Computed values

Ta$_{2}$MoNi (space group P4/mmm)
functional: HSE06 hybrid DFT
incompressibility: 230 GPa

discandium carbide (space group P-3m1), -0.5% (0001) biaxial strain
functional: r2SCAN meta-GGA
lattice strain perpendicular to the (0001) planes: 0.084 %

ScGaS$_{3}$ (space group P2$_{1}$/m)
functional: HSE06+D3
density: 3.045 g/cc
mean nearest-neighbour (NN) spacing: 2.316 Å
unit cell dimension a: 6.166 Å
cell parameter along the b axis: 3.688 Å
lattice parameter c: 10.19 Å
conventional unit cell angle β: 97.15 degrees

Cd$_{3}$Mg$_{2}$S$_{4}$Se (space group R3m)
functional: r2SCAN meta-GGA
conduction-band effective mass: 0.20 m_e

Ra2YBiO6 (space group C2/m)
functional: DFT-LDA
formation enthalpy: -2.78 eV/atom

HfNb$_{2}$Mo$_{3}$ (space group P4/mmm)
functional: WC
theoretical band gap E$_{g}$: 0.00 eV

TiCuPtAl (space group F-43m)
functional: HSE06 hybrid DFT
mean density of states in a window of roughly ±0.2 eV centred on E$_{F}$: 0.172 states/eV per atom
average v$_{F}$: 2.688 10⁵ m/s
polycrystalline shear modulus in the Voigt-Reuss-Hill approximation: 55.19 GPa
Hill Young's modulus E$_{H}$: 150.1 GPa
Poisson's ratio (Hill): 0.359

Ba$_{4}$CdTe$_{5}$ (space group I4/mmm), at the lattice parameters of Ba$_{4}$SrTe$_{5}$
functional: rSCAN
theoretical smallest direct gap: 1.081 eV

HfMoS$_{4}$ (space group Pm)
functional: optB88-vdW
lowest zone-centre optic mode frequency (negative when imaginary): 98.24 cm-1

TaNiGa (space group F-43m), +1% (001) biaxial strain
functional: optB88-vdW
elastic strain energy: 2.775 meV atom⁻¹
mean in-plane normal stress in the tension-positive convention: 2.841 GPa

Cu$_{3}$AsTe$_{2}$Se$_{2}$ (space group C2), +3% uniaxial deformation along [001], cell otherwise fixed
functional: DFT-LDA
mean density of states in a window of roughly ±0.2 eV centred on E$_{F}$: 0.451 states/eV per atom

NbCoSi2 (space group P4/nmm)
functional: HSE12s
mean density of states in a window of roughly ±0.2 eV centred on E$_{F}$: 0.277 states/eV per atom